{"formula": "monoclinic Ca4SnPbO8", "sg": "P2/m, #10", "xc": "PBE", "transverse elastic wave velocity in the polycrystal [km/s]": 3.289, "Debye characteristic temperature from elastic data [K]": 453.9}
{"formula": "rhombohedral Mg8TeS3Se4", "sg": "R-3m, #166", "xc": "PBEsol", "transverse elastic wave velocity in the polycrystal [km/s]": 3.422, "Debye characteristic temperature from elastic data [K]": 416.2}
{"formula": "ZnCd2Hg3S3Te3", "sg": "Cm", "xc": "PET-OMat-S (machine-learned potential)", "transverse elastic wave velocity in the polycrystal [km/s]": 1.555, "Debye characteristic temperature from elastic data [K]": 166.4}
{"formula": "cubic AlIn3P4", "sg": "P-43m, #215", "xc": "SevenNet-0 (machine-learned potential)", "transverse elastic wave velocity in the polycrystal [km/s]": 2.627, "Debye characteristic temperature from elastic data [K]": 299.0}